Calculated properties

Zn2P2Se6 (space group No. 148) / r2SCAN+rVV10 / principal EFG component Vzz at the Se site: 43.9 ×10²¹ V/m² / Se-site field-gradient asymmetry parameter: 0.06
RbLiHfF6 (space group No. 163) / r²SCAN / principal EFG component Vzz at the Rb site: -3.69 ×10²¹ V/m² / Rb-site field-gradient asymmetry parameter: 0.00 / magnitude of the Rb quadrupole coupling constant: 11.9 MHz / highest-frequency Rb NQR line: 5.95 MHz / principal EFG component Vzz at the Li site: -0.058 ×10²¹ V/m² / Li-site field-gradient asymmetry parameter: 0.00
Cu2GaAlSe4 (space group I-4) / r²SCAN / principal EFG component Vzz at the Ga site: -0.42 ×10²¹ V/m² / Ga-site field-gradient asymmetry parameter: 0.00 / magnitude of the Ga quadrupole coupling constant: 1.73 MHz / highest-frequency Ga NQR line: 0.866 MHz / principal EFG component Vzz at the Al site: -0.088 ×10²¹ V/m² / Al-site field-gradient asymmetry parameter: 0.00
Pb4P6N12S (space group No. 217) / r²SCAN / principal EFG component Vzz at the Pb site: -15.2 ×10²¹ V/m² / Pb-site field-gradient asymmetry parameter: 0.00 / principal EFG component Vzz at the P site: -1.22 ×10²¹ V/m² / P-site field-gradient asymmetry parameter: 0.00 / principal EFG component Vzz at the N site: 6.09 ×10²¹ V/m² / N-site field-gradient asymmetry parameter: 0.17
Ca3LaMg8 (space group No. 160) / r²SCAN / principal EFG component Vzz at the La site: -1.90 ×10²¹ V/m² / La-site field-gradient asymmetry parameter: 0.00 / magnitude of the La quadrupole coupling constant: 9.45 MHz / highest-frequency La NQR line: 2.03 MHz
C17H15BF2N2O2 (space group No. 2) / r2SCAN+rVV10 / principal EFG component Vzz at the B site: 0.25 ×10²¹ V/m² / B-site field-gradient asymmetry parameter: 0.82 / magnitude of the B quadrupole coupling constant: 0.246 MHz / highest-frequency B NQR line: 0.136 MHz
TiNiC (space group No. 189) / r²SCAN / principal EFG component Vzz at the Ti site: 1.24 ×10²¹ V/m² / Ti-site field-gradient asymmetry parameter: 0.75 / magnitude of the Ti quadrupole coupling constant: 7.43 MHz / highest-frequency Ti NQR line: 1.50 MHz / principal EFG component Vzz at the Ni site: -2.90 ×10²¹ V/m² / Ni-site field-gradient asymmetry parameter: 0.57
Cs2KCrCl6 (space group Fm-3m) / r2SCAN+U+rVV10 / principal EFG component Vzz at the Cs site: 0.00 ×10²¹ V/m² / principal EFG component Vzz at the K site: 0.00 ×10²¹ V/m² / principal EFG component Vzz at the Cr site: 0.00 ×10²¹ V/m² / principal EFG component Vzz at the Cl site: 11.3 ×10²¹ V/m² / Cl-site field-gradient asymmetry parameter: 0.00 / magnitude of the Cl quadrupole coupling constant: 22.2 MHz
ordered Ba1.5Sr0.5NF (space group No. 8) / r²SCAN / principal EFG component Vzz at the Sr site: 3.76 ×10²¹ V/m² / Sr-site field-gradient asymmetry parameter: 0.31 / magnitude of the Sr quadrupole coupling constant: 27.7 MHz / highest-frequency Sr NQR line: 4.59 MHz
Ba3Ag2 (space group No. 139) / r2SCAN+rVV10 / principal EFG component Vzz at the Ag site: 0.87 ×10²¹ V/m² / Ag-site field-gradient asymmetry parameter: 0.00
BaCu2GaAl2 (space group Cmcm) / r²SCAN / principal EFG component Vzz at the Ba site: -10.2 ×10²¹ V/m² / Ba-site field-gradient asymmetry parameter: 0.02 / magnitude of the Ba quadrupole coupling constant: 58.5 MHz / highest-frequency Ba NQR line: 29.2 MHz / principal EFG component Vzz at the Cu site: -1.66 ×10²¹ V/m² / Cu-site field-gradient asymmetry parameter: 0.54
Mg2Al (space group No. 63) / r²SCAN / principal EFG component Vzz at the Al site: -0.43 ×10²¹ V/m² / Al-site field-gradient asymmetry parameter: 0.42 / magnitude of the Al quadrupole coupling constant: 1.53 MHz / highest-frequency Al NQR line: 0.444 MHz
C15H12Ag2N4O6S (space group P-1) / r2SCAN+rVV10 / principal EFG component Vzz at the S site: -20.1 ×10²¹ V/m² / S-site field-gradient asymmetry parameter: 0.60 / magnitude of the S quadrupole coupling constant: 33.7 MHz / highest-frequency S NQR line: 17.8 MHz
Hf3Ni4Bi4 (space group No. 121) / r²SCAN / principal EFG component Vzz at the Ni site: -3.13 ×10²¹ V/m² / Ni-site field-gradient asymmetry parameter: 0.14 / magnitude of the Ni quadrupole coupling constant: 12.3 MHz / highest-frequency Ni NQR line: 6.15 MHz
CsCmS2 (space group No. 166) / r2SCAN+rVV10 / principal EFG component Vzz at the Cs site: -16.4 ×10²¹ V/m² / Cs-site field-gradient asymmetry parameter: 0.00 / magnitude of the Cs quadrupole coupling constant: 1.36 MHz / highest-frequency Cs NQR line: 0.291 MHz / principal EFG component Vzz at the S site: -0.168 ×10²¹ V/m² / S-site field-gradient asymmetry parameter: 0.15
YMn2Al9 (space group No. 191) / r²SCAN / principal EFG component Vzz at the Y site: 5.97 ×10²¹ V/m² / Y-site field-gradient asymmetry parameter: 0.06 / principal EFG component Vzz at the Mn site: 1.83 ×10²¹ V/m² / Mn-site field-gradient asymmetry parameter: 0.38 / magnitude of the Mn quadrupole coupling constant: 14.6 MHz / highest-frequency Mn NQR line: 4.27 MHz
BiMgCoO5 (space group P21/c) / r2SCAN+U / principal EFG component Vzz at the Bi site: -21.0 ×10²¹ V/m² / Bi-site field-gradient asymmetry parameter: 0.51 / magnitude of the Bi quadrupole coupling constant: 214 MHz / highest-frequency Bi NQR line: 34.9 MHz / principal EFG component Vzz at the Mg site: 0.93 ×10²¹ V/m² / Mg-site field-gradient asymmetry parameter: 0.90
Tl7SbSe6 (space group No. 146) / r2SCAN+rVV10 / principal EFG component Vzz at the Sb site: -16.6 ×10²¹ V/m² / Sb-site field-gradient asymmetry parameter: 0.00 / magnitude of the Sb quadrupole coupling constant: 217 MHz / highest-frequency Sb NQR line: 65.2 MHz
KCuMgSe2 (space group P2/c) / r2SCAN+rVV10 / principal EFG component Vzz at the K site: 0.88 ×10²¹ V/m² / K-site field-gradient asymmetry parameter: 0.29 / magnitude of the K quadrupole coupling constant: 1.29 MHz / highest-frequency K NQR line: 0.652 MHz / principal EFG component Vzz at the Cu site: -9.90 ×10²¹ V/m² / Cu-site field-gradient asymmetry parameter: 0.39
Co2FeGa (space group No. 123) / r²SCAN / principal EFG component Vzz at the Ga site: -1.84 ×10²¹ V/m² / Ga-site field-gradient asymmetry parameter: 0.00 / magnitude of the Ga quadrupole coupling constant: 7.59 MHz / highest-frequency Ga NQR line: 3.80 MHz
CoPd2S4 (space group No. 74) / r²SCAN / principal EFG component Vzz at the Co site: -2.59 ×10²¹ V/m² / Co-site field-gradient asymmetry parameter: 0.59 / magnitude of the Co quadrupole coupling constant: 26.3 MHz / highest-frequency Co NQR line: 5.43 MHz
Y2MgCoC (space group No. 123) / r²SCAN / principal EFG component Vzz at the Y site: -13.9 ×10²¹ V/m² / Y-site field-gradient asymmetry parameter: 0.49 / principal EFG component Vzz at the Mg site: -1.02 ×10²¹ V/m² / Mg-site field-gradient asymmetry parameter: 0.00 / magnitude of the Mg quadrupole coupling constant: 4.88 MHz / highest-frequency Mg NQR line: 1.47 MHz
SrPdAl3 (space group No. 62) / r²SCAN / principal EFG component Vzz at the Sr site: 5.40 ×10²¹ V/m² / Sr-site field-gradient asymmetry parameter: 0.24 / magnitude of the Sr quadrupole coupling constant: 39.8 MHz / highest-frequency Sr NQR line: 6.61 MHz / principal EFG component Vzz at the Pd site: -2.82 ×10²¹ V/m² / Pd-site field-gradient asymmetry parameter: 0.24
ordered EuGe0.75Si0.25 (space group No. 25) / r²SCAN / principal EFG component Vzz at the Si site: -3.77 ×10²¹ V/m² / Si-site field-gradient asymmetry parameter: 0.83
K4VF6 (space group No. 167) / r2SCAN+U / principal EFG component Vzz at the V site: 0.114 ×10²¹ V/m² / V-site field-gradient asymmetry parameter: 0.00 / magnitude of the V quadrupole coupling constant: 0.143 MHz / highest-frequency V NQR line: 0.031 MHz / principal EFG component Vzz at the F site: 3.90 ×10²¹ V/m² / F-site field-gradient asymmetry parameter: 0.20
Rb2ThUN4 (space group P2/m) / r²SCAN / principal EFG component Vzz at the Th site: 79.5 ×10²¹ V/m² / Th-site field-gradient asymmetry parameter: 0.48 / magnitude of the Th quadrupole coupling constant: 5975 MHz / highest-frequency Th NQR line: 1721 MHz / principal EFG component Vzz at the U site: 73.5 ×10²¹ V/m² / U-site field-gradient asymmetry parameter: 0.37
Ti2Ni2Zn3 (space group No. 166) / r²SCAN / principal EFG component Vzz at the Ti site: 4.61 ×10²¹ V/m² / Ti-site field-gradient asymmetry parameter: 0.00 / magnitude of the Ti quadrupole coupling constant: 27.6 MHz / highest-frequency Ti NQR line: 5.90 MHz / principal EFG component Vzz at the Ni site: 0.08 ×10²¹ V/m² / Ni-site field-gradient asymmetry parameter: 0.00
La4RuIn2 (space group P21/m) / r²SCAN / principal EFG component Vzz at the Ru site: 16.7 ×10²¹ V/m² / Ru-site field-gradient asymmetry parameter: 0.47 / magnitude of the Ru quadrupole coupling constant: 185 MHz / highest-frequency Ru NQR line: 53.4 MHz
ZnIn6Ga (space group No. 38) / r²SCAN / principal EFG component Vzz at the Zn site: -1.68 ×10²¹ V/m² / Zn-site field-gradient asymmetry parameter: 0.59 / magnitude of the Zn quadrupole coupling constant: 4.95 MHz / highest-frequency Zn NQR line: 1.40 MHz / principal EFG component Vzz at the Ga site: 2.63 ×10²¹ V/m² / Ga-site field-gradient asymmetry parameter: 0.37
Cs2LiAlBi2 (space group No. 72) / r2SCAN+rVV10 / principal EFG component Vzz at the Cs site: -2.17 ×10²¹ V/m² / Cs-site field-gradient asymmetry parameter: 0.37 / magnitude of the Cs quadrupole coupling constant: 0.180 MHz / highest-frequency Cs NQR line: 0.038 MHz / principal EFG component Vzz at the Li site: 0.082 ×10²¹ V/m² / Li-site field-gradient asymmetry parameter: 0.43
RbTlRhCl6 (space group No. 149) / r2SCAN+rVV10 / principal EFG component Vzz at the Rh site: 0.57 ×10²¹ V/m² / Rh-site field-gradient asymmetry parameter: 0.00 / principal EFG component Vzz at the Cl site: 17.5 ×10²¹ V/m² / Cl-site field-gradient asymmetry parameter: 0.68 / magnitude of the Cl quadrupole coupling constant: 34.6 MHz / highest-frequency Cl NQR line: 18.6 MHz
BaCa2AgF8 (space group No. 2) / r²SCAN / principal EFG component Vzz at the Ag site: -14.5 ×10²¹ V/m² / Ag-site field-gradient asymmetry parameter: 0.59 / principal EFG component Vzz at the Ba site: -8.19 ×10²¹ V/m² / Ba-site field-gradient asymmetry parameter: 0.29 / magnitude of the Ba quadrupole coupling constant: 46.8 MHz / highest-frequency Ba NQR line: 23.7 MHz